Simulation summary

We ran DFT (PBEsol) on ordered Sn0.1Ge0.2Si0.7 (space group No. 160) and found that its elastic tensor component C44 is 45.20 GPa, its VRH Poisson's ratio is 0.251, its empirical Vickers hardness estimate is 7.152 GPa, its polycrystalline P-wave velocity is 6.372 km/s, its aggregate shear-wave velocity VS is 3.674 km/s and its θD from the mean sound velocity is 434.8 K.
When alpha-quartz GeO2 (space group P3121) (-3% biaxial strain in the (0001) plane) is calculated with DFT (r2SCAN), the E_strained − E_unstrained is 6.032 meV atom⁻¹ and the mean in-plane normal stress in the tension-positive convention is -2.481 GPa.